- orthorhombic Co3Th(1 0 0) in Cmcm, #63: r²SCAN surface formation energy 1.46 J/m²